Computed values

According to r2SCAN meta-GGA, CaIr2SiAs (space group P4/nmm) has a hyperbolic bandwidth of 0.00 eV and a mean interband ε″ (800–2500 nm) of 25.
At the r2SCAN meta-GGA level, Ca2RhIrSb2 (space group Ibam) shows an electric field gradient V$_{zz}$ at Ca of -1.19 ×10²¹ V/m², an electric field gradient asymmetry η at the calcium nucleus of 0.06, a magnitude of C$_{Q}$(Ca) of 1.17 MHz, a highest Ca NQR frequency of 0.251 MHz, an electric field gradient V$_{zz}$ at Rh of 3.02 ×10²¹ V/m² and an electric field gradient asymmetry η at the rhodium nucleus of 0.79.